Computed values

Crystal & System & Functional & Remark & Result \\
\hline
gas-phase ligand exchange WOF4 + (CH3)3CNH2 → WO((CH3)3CNH)F3 + HF & - & PW6B95-D3(BJ)//ωB97X-D3(BJ) & the same calculation in ωB97M-V missed its lab check on transition metals' reaction enthalpies & molar reaction enthalpy ΔrH at T = 298 K 17.8 kJ mol⁻¹ \\
the gas-phase protolysis Ti(OH)I3 + H2O → Ti(OH)2I2 + HI & - & ωB97M-V//ωB97X-D3(BJ) & this method missed its lab check on transition metals' reaction enthalpies; a structure keeps a stray imaginary mode & molar reaction enthalpy ΔrH at T = 298 K -7.0 kJ mol⁻¹; ΔGr at 1 bar and 100 °C -6.5 kJ mol⁻¹; ΔGr at 1 bar and 200 °C -7.2 kJ mol⁻¹; ΔGr at 1 bar and 300 °C -8.2 kJ mol⁻¹; ΔGr at 1 bar and 400 °C -9.4 kJ mol⁻¹ \\
the gas-phase protolysis TiH2Cl2 + H2 → TiH3Cl + HCl & - & PW6B95-D3(BJ)//ωB97X-D3(BJ) & the same calculation in ωB97M-V missed its lab check on transition metals' reaction enthalpies & molar reaction enthalpy ΔrH at T = 298 K 199.4 kJ mol⁻¹ \\
silyl-transfer reaction RuF5 + SiHCl3 → Ru(SiCl3)F4 + HF in the gas phase & - & PW6B95-D3(BJ)//ωB97X-D3(BJ) & not checked against measurements; a species has a lower, rearranged form & molar reaction enthalpy ΔrH at T = 298 K -154.3 kJ mol⁻¹ \\
bimolecular gas-phase exchange Ga(CH3)3 + SiF4 → Ga(CH3)2F + SiF3CH3 & - & PBE0-D3(BJ)//ωB97X-D3(BJ) & not checked against measurements & molar reaction enthalpy ΔrH at T = 298 K -4.8 kJ mol⁻¹ \\
protonolysis reaction YCl3(g) + CH3OH(g) → Y(CH3O)Cl2(g) + HCl(g) & - & CCSD(T)//ωB97X-D3(BJ) & the same calculation in ωB97M-V missed its lab check on transition metals' reaction enthalpies & molar reaction enthalpy ΔrH at T = 298 K 25.6 kJ mol⁻¹ \\
the gas-phase reaction MoOF4 + Si(OOH)(OSiH3)3 → Mo(OOSi(OSiH3)3)(OH)F4 & second reactant: a molecular model of a hydroperoxide; surface modeled: silica & ωB97M-V//ωB97X-D3(BJ) & not checked against measurements; the new group bends back onto the metal, which a surface may not allow & molar reaction enthalpy ΔrH at T = 298 K 15.6 kJ mol⁻¹ \\
protonolysis reaction W(CH3O)Cl4(g) + CH3OH(g) → W(CH3O)2Cl3(g) + HCl(g) & - & r²SCAN-D4//ωB97X-D3(BJ) & the same calculation in ωB97M-V missed its lab check on transition metals' reaction enthalpies; strong spin-orbit coupling is left out & molar reaction enthalpy ΔrH at T = 298 K -27.3 kJ mol⁻¹ \\
bimolecular gas-phase abstraction step SiCl3 + HfI4 → SiCl3I + HfI3 & - & PW6B95-D3(BJ)//ωB97X-D3(BJ) & the same calculation in ωB97M-V missed its lab check on transition metals' reaction enthalpies; strong spin-orbit coupling is left out & molar reaction enthalpy ΔrH at T = 298 K 55.8 kJ mol⁻¹ \\
gas-phase oxidative addition Ru(CH3)Cp(CO) + H2O → RuH(CH3)Cp(OH)(CO) & - & r²SCAN-D4//ωB97X-D3(BJ) & the same calculation in ωB97M-V missed its lab check on transition metals' reaction enthalpies; the path may end in a higher isomer of the product & molar reaction enthalpy ΔrH at T = 298 K -13.0 kJ mol⁻¹ \\
bimolecular gas-phase exchange AlH(C2H5)(CH3) + Zn(C2H5)2 → AlH(C2H5)2 + Zn(C2H5)(CH3) & - & r²SCAN-D4//ωB97X-D3(BJ) & not checked against measurements & molar reaction enthalpy ΔrH at T = 298 K -1.3 kJ mol⁻¹ \\
gas-phase abstraction Cu(P(CH3)3)(acac) + Cl → Cu(P(CH2)(CH3)2)(acac) + HCl & acac: acetylacetonate & r²SCAN-D4//ωB97X-D3(BJ) & the same calculation in ωB97M-V missed its lab check on transition metals' reaction enthalpies & molar reaction enthalpy ΔrH at T = 298 K -40.4 kJ mol⁻¹ \\